Q: What does PBEsol ΔSCF on HSE06 geometries give for a Si atom (bonded to 4 O at 1.61 to 1.62 Å; bonded to the added O; 4.7 Å into the amorphous SiO2 from the interface) at interstitial O (charge -1; spin moment 1 μB; 4.1 Å into the amorphous SiO2 from the interface) in a stack of 1.5% biaxially compressed SiO2/Si(001) (remark: atoms' shifts narrowly missed their lab check; one small model of the interface; the mean of any spin-split line; includes a wider rearrangement of the stack; atoms move off their sites; a lower structure may be missing; the frozen core made Si's shifts 12% too large in test molecules; includes this model's interface dipole; not converged with the cell's size)?
A: The Si 2p BE shift (zero at the mean line inside defect-free Si) is 3.54 eV.